DD-PBE0 on HSE06 geometries run on diamond cubic Si (Fd-3m), As on Si's site next to Pt on Si's site, charge 0, spin 1/2, about Cs symmetry, nucleus: Si with 1 Pt at 2.31 Å and 3 Si at 2.33 to 2.39 Å, 2.31 Å from the atom with the most spin (remark: rough, as it's sensitive to the k-mesh; the isotropic part lacks core polarization) finished: ²⁹Si Fermi contact term = 11.4 MHz, axial spin-dipolar term b of the ²⁹Si A-tensor (A∥ = a_iso + 2b) = 0.13 MHz
r2SCAN on HSE06 geometries run on beta-silicon nitride (P6_3/m, no. 176), Zn dopant on a Si site, charge 0, spin 1, about Cs symmetry, nucleus: Si with 4 N at 1.66 to 1.76 Å, 3.52 Å from the atom with the most spin, mean of 2 alike (remark: the isotropic part lacks core polarization) finished: ²⁹Si Fermi contact term = 3.86 MHz, axial spin-dipolar term b of the ²⁹Si A-tensor (A∥ = a_iso + 2b) = -0.19 MHz